DFT results

Crystal & Space group & Method & Width of the hyperbolic range of photon energy [eV] & Chroma C* & Lightness L* & Redness a* & Yellowness b* & Least plasma energy over polarisations [eV] \\
\hline
Pd$_3$CuIn$_4$ & #229 & r²SCAN & 0.00 & 6 & 80 & 1 & 5 & 7.44 \\
Ca$_7$ZrIrZn & #129 & r²SCAN & 0.00 & 12 & 77 & 6 & 10 & 2.22 \\
BaAl3 & P63/mmc & r²SCAN & 0.10 & 1 & 79 & 1 & 0.0 & 2.24 \\
MgHfNi4 & F-43m & r²SCAN & 0.00 & 6 & 78 & 3 & 5 & 3.41 \\
AgPdAl$_2$O$_4$ & #166 & r²SCAN & 0.66 & 2 & 48 & 0.00 & 2 & 0.02 \\
Pd$_2$PtZnAl$_2$ & #26 & r²SCAN & 0.00 & 29 & 80 & 8 & 28 & 7.00 \\
MgPdSn & #166 & r²SCAN & 0.00 & 20 & 84 & -6 & 19 & 4.24 \\
CaZrTiN$_3$ & #156 & r2SCAN+rVV10 & 0.24 & 7 & 54 & -6 & 0.0 & 2.60 \\